tetragonal VIr in P4/mmm, lattice fixed to that of VCu; HSE06; elastic constant C13: 314.5 GPa; elastic constant C33: 456.4 GPa; elastic constant C44: 115.7 GPa; Poisson's ratio (Hill average): 0.405; longitudinal speed of sound in a polycrystal: 5.876 km/s; transverse speed of sound in a polycrystal: 2.352 km/s
monoclinic YSi2 in C2/m; HSE06; computed band gap: 0.00 eV; vs measured: YSi2 (phase not stated): band gap = 0 eV (metallic, no gap)
rhombohedral SrSiF6 in R-3; rMGGAC; computed smallest direct gap: 8.882 eV
orthorhombic HgBrI in Cmc21, at 4 GPa; PET-OMat-S+D3(BJ) (machine-learned potential); volume: 28.9 Å³/atom
orthorhombic Co2PtSiGe in Amm2, at 6 GPa; GGA-PBEsol; volume: 13.4 Å³/atom
B2 VRu in Pm-3m, started as P4/mmm; LDA; energy of formation: -0.19 eV/atom
monoclinic C14Cl8S2 in P21/c; PBEsol+D3; computed band gap: 2.30 eV
HfMoN2 in P-6m2; SCAN; computed band gap: 0.00 eV
LaYIr2Zn in Pmmn; BEEF-vdW; volume: 21.6 Å³/atom
triclinic C4H8N3O4As in P1, lattice fixed to that of C4H8N3O4P; HSE06+D3; computed band gap: 4.64 eV
tetragonal Ag2AuSn in P4/mmm; MACE-MPA-0 (machine-learned potential); energy of formation: -0.05 eV/atom
trigonal KNiRhCl6 in P312; N12-SX; largest spin moment on one atom: 1.617 μB